Relaxed structures from a DFT study of N on S's site at the S core of the 30° Shockley partial in ZnS (F-43m)

They can include metastable forms and reference structures, such as a clean host or a free molecule. Learned potentials proposed many of the starting structures, and made any amorphous part.

The defect in the dipole's cell (NS287Zn288, net moment 1 μB), relaxed in r2SCAN:
576
Lattice="20.4859 -18.6917 0.9476 19.2474 18.6917 -1.1336 0 0 15.2456" pbc="T T T"
S 10.454 8.91 -0.541
Zn 12.664 9.676 -0.45
Zn 25.898 9.759 -0.541
S 12.688 12.038 -0.456
S 25.888 12.06 -0.509
S 14.912 5.808 -0.386
S 21.554 5.829 -0.361
Zn 17.109 6.583 -0.356
Zn 23.733 6.634 -0.426
S 17.099 8.924 -0.394
S 23.71 8.949 -0.449
Zn 19.3 9.71 -0.395
S 19.31 12.044 -0.381
Zn 14.908 12.801 -0.388
Zn 21.516 12.843 -0.415
S 21.546 15.168 -0.355
Zn 21.611 3.504 -0.273
Zn 17.182 15.94 -0.306
S 24.02 -0.406 -0.072
Zn 19.595 0.385 -0.086
Zn 26.148 0.438 -0.105
S 10.851 -0.487 -0.021
Zn 12.937 0.322 -0.041
S 15.374 -3.507 0.146
S 22 -3.504 0.092
Zn 17.546 -2.723 0.084
Zn 24.193 -2.746 0.118
S 26.525 -6.609 0.247
S 28.747 -3.448 0.223
S 13.249 -6.629 0.336
Zn 28.733 -5.838 0.317
Zn 10.983 -2.714 0.294
Zn 8.842 -5.84 0.521
Zn 30.987 -2.777 0.54
S 8.822 -3.563 0.579
S 35.44 -3.541 0.624
Zn 4.515 -2.71 0.717
S 31.178 -0.397 0.804
S 37.777 -0.409 0.759
Zn 35.613 0.39 0.8
S 4.632 -0.393 0.861
Zn 2.482 0.396 0.926
S 35.753 2.72 0.979
Zn 4.9 3.449 1.147
Zn 31.471 3.61 1.11
S 31.447 5.904 1.175
Zn 29.252 0.629 1.316
S 29.256 2.874 1.347
Zn 7.145 6.546 1.302
Zn 27.022 6.692 1.349
S 9.374 2.594 1.357
S 11.571 5.77 1.44
S 27.011 8.992 1.356
Zn 24.807 12.877 1.402
Zn 11.57 3.386 1.499
S 24.855 5.855 1.477
Zn 13.771 6.553 1.508
Zn 20.434 6.609 1.542
S 13.779 8.912 1.463
S 20.413 8.938 1.509
Zn 15.986 9.688 1.508
Zn 22.606 9.739 1.461
S 16.007 12.034 1.517
S 22.607 12.059 1.482
Zn 18.219 12.821 1.529
Zn 9.368 0.154 1.608
S 16.118 2.713 1.622
S 22.736 2.715 1.641
Zn 18.302 3.489 1.643
Zn 24.885 3.543 1.557
S 18.244 5.824 1.556
S 18.264 15.159 1.591
Zn 20.484 15.959 1.563
S 20.723 -0.4 1.834
S 27.323 -0.386 1.83
Zn 16.292 0.383 1.822
Zn 22.888 0.392 1.817
S 14.138 -0.405 1.87
S 23.122 -15.955 2.041
S 18.677 -3.502 1.997
S 25.354 -3.495 2.043
Zn 14.242 -2.722 2.045
Zn 20.862 -2.732 1.986
Zn 18.722 -15.172 2.06
S 18.767 -12.839 2.126
Zn 20.981 -12.058 2.111
S 20.987 -9.719 2.123
Zn 23.198 -8.955 2.139
S 16.547 -6.608 2.133
S 23.184 -6.608 2.096
Zn 25.389 -5.853 2.138
Zn 18.738 -5.832 2.085
Zn 27.561 -2.756 2.091
S 25.399 -12.876 2.153
Zn 14.41 -12.025 2.204
S 27.63 -9.768 2.219
S 14.385 -9.715 2.236
Zn 16.582 -8.929 2.158
S 29.847 -6.615 2.24
Zn 12.133 -5.839 2.245
S 12.09 -3.544 2.196
Zn 29.836 -8.991 2.297
N 7.731 -0.599 2.328
Zn 9.964 -8.919 2.378
S 9.941 -6.619 2.42
Zn 32.071 -5.884 2.392
S 32.109 -3.518 2.448
Zn 7.755 -2.53 2.44
Zn 34.353 -2.767 2.532
S 5.578 -3.514 2.601
S 34.485 -0.418 2.693
Zn 6.044 0.257 2.707
Zn 32.356 0.433 2.733
Zn 38.904 0.394 2.669
S 1.338 -0.396 2.808
Zn 34.704 3.533 2.894
S 6.028 2.651 3.038
S 32.486 2.743 2.998
Zn 30.349 6.693 3.095
Zn 8.266 3.387 3.218
S 8.249 5.774 3.228
S 28.145 5.929 3.244
Zn 28.119 3.644 3.264
Zn 10.456 6.554 3.325
S 10.459 8.926 3.27
Zn 25.902 9.775 3.27
S 25.888 12.081 3.303
S 12.77 2.693 3.447
S 14.919 5.813 3.426
Zn 23.735 6.641 3.385
S 17.105 8.929 3.417
S 23.715 8.958 3.362
Zn 12.671 9.686 3.359
Zn 19.306 9.716 3.415
S 12.691 12.045 3.355
S 19.317 12.05 3.43
Zn 14.911 12.806 3.422
Zn 21.524 12.851 3.394
S 26.009 2.746 3.468
Zn 14.963 3.465 3.509
Zn 21.613 3.508 3.538
S 21.557 5.834 3.45
Zn 17.116 6.588 3.455
S 21.56 15.179 3.459
Zn 17.185 15.942 3.502
S 19.441 2.716 3.561
S 10.762 -0.441 3.69
S 17.427 -0.395 3.739
S 24.02 -0.405 3.74
Zn 12.92 0.351 3.711
Zn 19.596 0.388 3.725
Zn 26.148 0.44 3.707
Zn 22.028 -15.179 3.941
S 22.002 -3.504 3.904
Zn 17.548 -2.723 3.893
Zn 24.195 -2.745 3.93
S 19.8 -15.961 3.957
S 22.073 -12.836 4.011
Zn 24.297 -12.077 4.039
Zn 17.687 -12.047 4.038
S 24.308 -9.724 4.048
Zn 19.884 -8.942 4.028
S 19.859 -6.608 3.993
Zn 15.431 -5.823 4.039
Zn 22.057 -5.844 3.994
S 15.373 -3.505 3.955
S 28.747 -3.446 4.034
S 15.48 -12.838 4.099
S 17.681 -9.72 4.059
Zn 26.524 -8.97 4.106
Zn 13.28 -8.928 4.149
S 13.249 -6.621 4.144
S 26.525 -6.604 4.055
Zn 28.735 -5.835 4.127
Zn 10.955 -2.712 4.077
S 11.077 -9.697 4.269
Zn 8.823 -5.776 4.313
S 8.768 -3.469 4.352
S 35.443 -3.538 4.434
Zn 30.988 -2.775 4.351
Zn 4.53 -2.7 4.515
S 4.687 -0.373 4.594
S 31.178 -0.396 4.615
S 37.78 -0.407 4.562
Zn 35.615 0.39 4.608
Zn 2.51 0.396 4.688
S 35.755 2.72 4.789
Zn 4.89 3.479 4.897
Zn 31.472 3.611 4.92
S 31.448 5.906 4.984
Zn 29.252 0.631 5.126
Zn 7.132 6.586 5.098
S 9.421 2.683 5.19
S 29.257 2.875 5.157
Zn 27.023 6.699 5.159
S 27.013 9.001 5.166
Zn 24.805 12.871 5.221
Zn 11.625 3.455 5.325
S 11.589 5.814 5.255
S 24.857 5.86 5.288
Zn 13.794 6.576 5.321
S 13.787 8.929 5.274
S 20.415 8.941 5.321
Zn 15.995 9.698 5.319
Zn 22.608 9.741 5.273
S 16.012 12.043 5.328
S 22.606 12.063 5.296
Zn 18.224 12.827 5.339
S 16.12 2.716 5.436
Zn 24.886 3.546 5.368
S 18.246 5.826 5.369
Zn 20.436 6.612 5.354
S 18.267 15.165 5.401
Zn 20.486 15.971 5.37
S 22.737 2.717 5.452
Zn 18.306 3.49 5.455
S 14.103 -0.391 5.643
S 20.723 -0.399 5.644
S 27.323 -0.385 5.641
Zn 9.736 0.346 5.553
Zn 16.274 0.382 5.614
Zn 22.888 0.393 5.628
S 23.126 -15.954 5.838
S 18.678 -3.501 5.807
Zn 14.237 -2.712 5.845
Zn 20.863 -2.732 5.796
Zn 18.724 -15.172 5.867
S 25.395 -12.854 5.943
S 18.769 -12.839 5.937
Zn 20.982 -12.057 5.917
S 20.99 -9.718 5.933
Zn 23.199 -8.954 5.948
S 16.549 -6.607 5.942
S 23.186 -6.607 5.907
Zn 25.391 -5.852 5.949
Zn 18.741 -5.831 5.896
S 25.355 -3.494 5.855
Zn 27.562 -2.755 5.903
Zn 14.412 -12.024 6.014
S 14.387 -9.714 6.044
S 27.628 -9.74 6.025
Zn 16.584 -8.929 5.969
Zn 12.129 -5.822 6.044
S 12.072 -3.516 5.978
Zn 29.839 -8.981 6.109
S 29.849 -6.607 6.051
Zn 9.963 -8.899 6.178
S 9.931 -6.592 6.204
Zn 32.074 -5.88 6.203
S 32.111 -3.514 6.259
Zn 34.354 -2.765 6.342
Zn 7.762 -2.692 6.329
S 5.564 -3.508 6.425
S 34.486 -0.416 6.502
Zn 5.697 0.431 6.548
Zn 32.356 0.434 6.543
Zn 38.912 0.395 6.466
S 1.354 -0.383 6.59
S 7.815 -0.398 6.61
Zn 34.704 3.534 6.704
S 32.487 2.744 6.808
S 5.961 2.758 6.841
Zn 30.349 6.696 6.901
Zn 8.222 3.472 7.012
S 8.232 5.831 7.026
Zn 28.119 3.645 7.074
S 28.145 5.93 7.053
Zn 10.455 6.565 7.146
S 10.46 8.935 7.084
Zn 25.902 9.771 7.083
S 25.894 12.079 7.116
S 14.924 5.826 7.241
Zn 23.736 6.641 7.197
S 17.106 8.933 7.229
S 23.715 8.958 7.174
Zn 12.672 9.69 7.173
Zn 19.307 9.718 7.228
S 12.692 12.049 7.167
S 19.314 12.051 7.243
Zn 14.912 12.808 7.234
Zn 21.518 12.851 7.209
S 12.793 2.712 7.266
S 26.009 2.746 7.278
Zn 14.984 3.484 7.33
Zn 21.614 3.507 7.35
S 21.558 5.833 7.262
Zn 17.123 6.594 7.269
S 21.546 15.179 7.272
Zn 17.183 15.945 7.311
S 19.441 2.716 7.374
S 10.911 -0.423 7.535
S 17.415 -0.392 7.536
Zn 19.588 0.386 7.53
Zn 26.148 0.44 7.518
S 24.02 -0.405 7.551
Zn 13.041 0.39 7.581
Zn 22.027 -15.176 7.742
S 22.001 -3.504 7.715
Zn 17.543 -2.72 7.7
Zn 24.195 -2.745 7.741
S 19.8 -15.96 7.765
S 22.075 -12.834 7.819
Zn 24.297 -12.074 7.845
Zn 17.688 -12.047 7.848
Zn 19.885 -8.942 7.839
S 19.859 -6.608 7.805
Zn 15.428 -5.82 7.844
Zn 22.058 -5.844 7.806
S 15.366 -3.499 7.753
S 28.748 -3.443 7.846
S 15.481 -12.837 7.91
S 17.682 -9.719 7.87
S 24.309 -9.721 7.858
Zn 26.523 -8.963 7.922
S 13.245 -6.618 7.938
S 26.525 -6.598 7.868
Zn 28.736 -5.832 7.94
Zn 10.99 -2.712 7.912
Zn 13.279 -8.926 7.954
S 11.075 -9.693 8.067
Zn 8.848 -5.826 8.146
S 8.824 -3.525 8.214
S 35.442 -3.536 8.245
Zn 30.989 -2.774 8.163
Zn 4.51 -2.699 8.344
S 31.18 -0.394 8.427
S 37.782 -0.404 8.364
Zn 35.616 0.391 8.416
S 4.588 -0.368 8.454
Zn 2.427 0.409 8.528
S 35.755 2.721 8.599
Zn 9.034 0.327 8.674
Zn 4.848 3.513 8.742
Zn 31.472 3.612 8.73
S 31.447 5.907 8.791
Zn 29.253 0.63 8.937
S 9.33 2.679 8.924
Zn 7.127 6.594 8.927
S 29.257 2.875 8.967
Zn 27.022 6.691 8.97
S 27.013 8.991 8.976
Zn 24.804 12.865 9.035
Zn 11.576 3.385 9.134
S 11.566 5.771 9.064
S 24.855 5.855 9.099
Zn 13.769 6.555 9.135
S 13.777 8.914 9.086
S 20.413 8.94 9.133
Zn 15.985 9.689 9.131
Zn 22.607 9.739 9.086
S 16.005 12.035 9.14
S 22.604 12.06 9.107
Zn 24.885 3.542 9.179
S 18.247 5.827 9.182
Zn 20.437 6.611 9.166
Zn 18.216 12.822 9.152
S 18.254 15.16 9.213
Zn 20.47 15.964 9.187
S 16.128 2.717 9.253
S 22.736 2.715 9.264
Zn 18.311 3.493 9.27
Zn 16.305 0.384 9.441
Zn 22.884 0.391 9.438
S 14.148 -0.395 9.492
S 20.718 -0.4 9.451
S 27.323 -0.385 9.452
S 18.672 -3.5 9.615
Zn 20.859 -2.732 9.606
S 23.096 -15.944 9.656
Zn 18.723 -15.17 9.676
S 18.77 -12.838 9.747
Zn 20.984 -12.058 9.728
S 20.991 -9.718 9.745
S 16.544 -6.605 9.75
S 23.186 -6.607 9.719
Zn 18.736 -5.83 9.705
S 25.355 -3.494 9.667
Zn 27.562 -2.755 9.715
Zn 14.245 -2.718 9.662
S 25.384 -12.83 9.764
Zn 14.411 -12.023 9.824
S 27.626 -9.734 9.842
Zn 23.201 -8.955 9.761
Zn 16.582 -8.927 9.778
Zn 25.391 -5.852 9.764
S 12.095 -3.539 9.799
S 14.384 -9.712 9.851
Zn 29.839 -8.979 9.925
S 29.849 -6.605 9.864
Zn 12.141 -5.835 9.855
Zn 9.969 -8.928 9.993
S 9.95 -6.628 10.028
Zn 32.074 -5.879 10.016
S 32.111 -3.514 10.071
S 5.563 -3.514 10.233
Zn 34.354 -2.764 10.154
Zn 7.77 -2.704 10.161
S 34.49 -0.414 10.313
Zn 38.88 0.398 10.287
S 1.312 -0.389 10.423
S 7.803 -0.414 10.433
Zn 5.684 0.398 10.39
Zn 32.359 0.435 10.355
Zn 34.705 3.535 10.515
S 32.487 2.745 10.619
S 5.936 2.737 10.651
Zn 30.35 6.685 10.715
Zn 8.202 3.425 10.822
S 8.227 5.8 10.836
Zn 28.118 3.64 10.886
S 28.144 5.925 10.865
S 10.456 8.921 10.894
Zn 25.9 9.758 10.894
S 25.89 12.062 10.925
S 14.912 5.811 11.05
Zn 10.447 6.546 10.956
Zn 23.734 6.635 11.008
S 17.098 8.925 11.04
S 23.712 8.95 10.985
Zn 12.667 9.682 10.985
Zn 19.3 9.711 11.039
S 12.689 12.042 10.979
Zn 14.908 12.804 11.046
Zn 21.512 12.843 11.021
S 12.769 2.678 11.067
S 26.008 2.743 11.09
Zn 14.955 3.464 11.136
S 21.556 5.83 11.074
Zn 17.11 6.585 11.08
S 19.307 12.044 11.053
S 21.536 15.17 11.081
Zn 17.179 15.943 11.127
S 19.442 2.714 11.188
Zn 21.614 3.505 11.162
S 10.908 -0.519 11.318
Zn 19.596 0.386 11.347
Zn 26.146 0.438 11.329
S 17.428 -0.394 11.363
S 24.018 -0.407 11.361
Zn 12.972 0.339 11.41
S 21.998 -3.505 11.525
Zn 17.545 -2.722 11.515
S 19.788 -15.958 11.58
Zn 22.012 -15.17 11.568
S 22.071 -12.83 11.636
S 19.856 -6.608 11.615
Zn 22.056 -5.846 11.617
S 15.371 -3.503 11.573
Zn 24.192 -2.747 11.553
S 15.48 -12.836 11.72
Zn 24.293 -12.068 11.675
Zn 17.689 -12.047 11.66
S 17.68 -9.719 11.68
S 24.308 -9.717 11.676
Zn 26.525 -8.969 11.745
Zn 19.884 -8.943 11.651
S 26.526 -6.602 11.683
Zn 15.428 -5.822 11.659
S 28.748 -3.445 11.659
Zn 13.28 -8.932 11.767
S 13.248 -6.626 11.756
Zn 28.735 -5.834 11.754
Zn 11.006 -2.725 11.761
S 11.078 -9.707 11.885
Zn 8.848 -5.854 11.957
S 8.834 -3.568 12.021
Zn 30.989 -2.775 11.975
S 35.438 -3.539 12.058
Zn 4.503 -2.715 12.159
S 31.181 -0.395 12.238
S 37.778 -0.406 12.191
Zn 35.612 0.391 12.234
S 4.553 -0.388 12.271
Zn 2.409 0.408 12.348
S 35.752 2.721 12.413
Zn 9.147 0.275 12.508
Zn 31.472 3.609 12.543
Zn 4.854 3.495 12.569
S 31.447 5.903 12.608
Zn 29.252 0.628 12.749
S 9.34 2.653 12.726
S 29.256 2.873 12.779
Zn 7.139 6.555 12.752
Zn 27.021 6.686 12.782
S 27.011 8.985 12.789
Zn 24.799 12.852 12.844
Zn 11.571 3.376 12.936
S 11.565 5.764 12.873
S 24.854 5.852 12.911
Zn 13.765 6.55 12.945
S 13.775 8.909 12.897
S 20.408 8.934 12.943
Zn 15.982 9.686 12.943
Zn 22.602 9.73 12.896
S 22.598 12.049 12.916
Zn 24.885 3.54 12.992
S 18.241 5.822 12.991
Zn 20.431 6.606 12.977
S 16.004 12.033 12.952
Zn 18.215 12.82 12.964
S 18.256 15.158 13.025
Zn 20.474 15.963 13.001
S 16.118 2.712 13.059
S 22.736 2.713 13.076
Zn 18.301 3.488 13.079
S 14.143 -0.403 13.317
S 20.722 -0.401 13.268
S 27.322 -0.386 13.263
Zn 16.294 0.381 13.258
Zn 22.887 0.39 13.251
S 18.674 -3.502 13.43
Zn 20.86 -2.734 13.419
S 23.093 -15.948 13.471
Zn 18.721 -15.17 13.496
Zn 20.983 -12.058 13.548
S 23.184 -6.609 13.532
Zn 18.736 -5.831 13.518
S 25.353 -3.495 13.478
Zn 27.561 -2.756 13.526
Zn 14.245 -2.72 13.48
S 18.768 -12.837 13.561
S 25.387 -12.845 13.582
Zn 14.41 -12.024 13.637
S 20.988 -9.719 13.559
Zn 23.199 -8.957 13.58
Zn 16.581 -8.929 13.59
S 16.544 -6.607 13.564
Zn 25.389 -5.854 13.576
S 12.106 -3.563 13.636
S 27.629 -9.761 13.658
S 14.383 -9.714 13.667
Zn 29.836 -8.991 13.736
S 29.847 -6.615 13.675
Zn 12.139 -5.853 13.677
Zn 9.967 -8.936 13.808
S 9.948 -6.64 13.847
Zn 32.071 -5.885 13.828
S 32.109 -3.518 13.883
Zn 7.764 -2.713 13.938
S 5.555 -3.537 14.039
Zn 34.352 -2.767 13.967
S 34.486 -0.417 14.128
Zn 38.895 0.394 14.11
S 7.815 -0.459 14.193
Zn 5.722 0.35 14.175
Zn 32.356 0.433 14.168
S 1.33 -0.392 14.259
Zn 34.703 3.534 14.329
S 32.486 2.743 14.433
S 5.954 2.703 14.461
Zn 30.349 6.687 14.53
Zn 8.234 3.327 14.661
Zn 28.119 3.64 14.698
S 8.239 5.742 14.659
S 28.144 5.925 14.678
Zn 10.441 6.532 14.764
S 12.763 2.675 14.877
S 26.009 2.743 14.903
Zn 14.946 3.459 14.942
S 19.439 2.713 14.996
S 17.428 -0.396 15.178
S 19.795 -15.961 15.395
Zn 22.024 -15.178 15.39
S 19.856 -6.608 15.427
Zn 22.055 -5.845 15.429
S 15.478 -12.837 15.533
S 22.073 -12.836 15.451
Zn 24.301 -12.087 15.496
Zn 17.686 -12.047 15.473
S 17.679 -9.719 15.493
S 24.309 -9.731 15.49
Zn 19.882 -8.943 15.463
Zn 15.429 -5.825 15.474
Zn 26.526 -8.978 15.552
Zn 13.279 -8.934 15.585
S 11.076 -9.704 15.705
